First-principles data

## CdZnTe2 (110)–Pt interface
r2SCAN with HSE06 band edges results
remark: this method failed a lab check: a barrier's change between two contacts on one III–V crystal; this method failed a lab check: a barrier's change between two nitrides or other such compounds on Si or Ge
Ec − EF at the interface: 0.806 eV
EF − Ev at the interface: 0.671 eV

## fcc Pt (111) on a monoclinic Y2SiO5 (11-1) substrate
r2SCAN+rVV10 results
remark: this method failed a lab check: work of separation
work of interfacial separation: 1.24 J/m^2

## trigonal Ge2Sb2Te5 (0001) on a trigonal SnS2 (0001) substrate
r2SCAN+rVV10 results
work of interfacial separation: 0.239 J/m^2
minimum atom–atom distance between film and substrate: 3.57 angstrom
interface dipole potential: -0.590 eV

## hexagonal SrP (10-10) on top of cubic CaS (100)
r2SCAN+rVV10 with HSE06 band edges results
valence-band offset (SrP minus CaS): 2.05 eV
conduction-band offset (SrP minus CaS): -0.210 eV

## tetragonal FeF2 (101) on a trigonal BaSb2O6 (11-20) substrate
r2SCAN+rVV10 results
work of interfacial separation: 1.05 J/m^2
minimum atom–atom distance between film and substrate: 1.95 angstrom
interface dipole potential: 0.625 eV

## C2/m CuAl(10-1) on Pmmn CuTe(001)
r2SCAN+rVV10 results
work of interfacial separation: 0.847 J/m^2
minimum atom–atom distance between film and substrate: 2.57 angstrom
contact potential: -0.278 eV

## P3121 GeO2(10-11) on R-3m B(11-20)
r2SCAN+rVV10 with HSE06 band edges results
valence-band offset (GeO2 minus B): -5.16 eV
conduction-band offset (GeO2 minus B): -1.78 eV

## monoclinic Ta2Se3 (10-1) on a rhombohedral AgInO2 (01-12) substrate
r2SCAN+rVV10 results
minimum atom–atom distance between film and substrate: 2.24 angstrom
interface dipole potential: -0.164 eV

## rhombohedral SrCN2 (11-20) on top of tetragonal CuInSe2 (101), fit 2
r2SCAN+rVV10 with HSE06 band edges results
valence-band offset (SrCN2 minus CuInSe2): -1.23 eV
conduction-band offset (SrCN2 minus CuInSe2): 2.43 eV

## cubic BaF2 (110) on top of cubic Lu2O3 (110)
r2SCAN+rVV10 with HSE06 band edges results
valence-band offset (BaF2 minus Lu2O3): -3.14 eV
conduction-band offset (BaF2 minus Lu2O3): -0.0165 eV

## cubic Ge (110) with a hexagonal Mg (0001) overlayer, fit 4
r2SCAN+rVV10 with HSE06 band edges results
remark: this method failed a lab check: a barrier's change between two metals on one substrate
Ec − EF at the interface: 0.547 eV
EF − Ev at the interface: 0.124 eV

## orthorhombic Si2CN4 (100) on a trigonal SiO2 (10-11) substrate, fit 2
r2SCAN+rVV10 results
minimum atom–atom distance between film and substrate: 1.61 angstrom

## quaternary Heusler MnCoNiSn (space group F-43m)
r2SCAN results
misfit strain for the best simple symmetry-preserving match to Ni(111): 0.3 %

## monoclinic ScTaO4 (010) with a bcc Nb (110) overlayer
r2SCAN+rVV10 with HSE06 band edges results
remark: this method failed a lab check: a barrier's change between two metals on one substrate
Ec − EF at the interface: 1.29 eV
EF − Ev at the interface: 4.51 eV

## cubic GaAs (100) with a fcc Cu (100) overlayer
r2SCAN+rVV10 with HSE06 band edges results
remark: this method failed a lab check: a barrier's change between two metals on one substrate
Ec − EF at the interface: 1.03 eV
EF − Ev at the interface: 0.272 eV
measured: Cu on GaAs: Schottky barrier for electrons 0.82 eV (300 K), Schottky barrier for holes 0.45 eV (p-type, I-V)

## InxGa1−xSb (x = 0.25)/InxGa1−xSb (x = 0.625) heterojunction on In0.125Al0.875Sb(001)
HSE06+SOC results
conduction-band offset (In0.625Ga0.375Sb minus In0.25Ga0.75Sb): -0.0238 eV
valence-band offset (In0.25Ga0.75Sb minus In0.625Ga0.375Sb): -0.105 eV
calculated band gap of In0.25Ga0.75Sb: 0.323 eV
calculated band gap of In0.625Ga0.375Sb: 0.194 eV